Simulation summary

Task: estimate the r2SCAN+rVV10 result for a vacuum-separated HfO₂ (110) slab containing 8 cation planes and constructed from the non-centrosymmetric orthorhombic structure (space group Pca2_1) (polar axis c, with 1 HCl taken up on each face per 36 Å² cell) (remark: not checked against measurements; sensitive to the arrangement of H; the k-mesh can miss a band edge).
Answer: ionisation energy (mean of both faces) 7.88 eV, electron affinity (mean of both faces) 3.11 eV and calculated band gap (counting any surface states) 4.77 eV

Q: What does one-shot HSE06 on r2SCAN+rVV10 orbitals and geometries give for a free-standing (101) film of 8 cation layers cut from polar orthorhombic (Pca21) Hf0.5Zr0.5O2 (polar axis c, Hf and Zr in alternate planes, with 1 × (OH⁻ added on the positive face and H⁺ added on the negative face) per 37 Å² cell) (remark: not checked against measurements; sensitive to the arrangement of H; the k-mesh can miss a band edge)?
A: The ionisation energy (polarization's positive face) is 7.00 eV, the ionisation energy (polarization's negative face) is 6.85 eV, the electron affinity (polarization's positive face) is 1.47 eV, the electron affinity (polarization's negative face) is 1.32 eV and the calculated band gap (counting any surface states) is 5.53 eV.

Task: estimate the one-shot HSE06 on r2SCAN+rVV10 orbitals and geometries result for a t-ZrO₂ (001) slab in vacuum (P42/nmc, 3 cation layers) (indexed on a 3.6 × 3.6 × 5.2 Å cell, bare) (remark: this method missed its lab check; the k-mesh can miss a band edge).
Answer: ionisation energy (from the bulk band edge, mean of both faces) 8.62 eV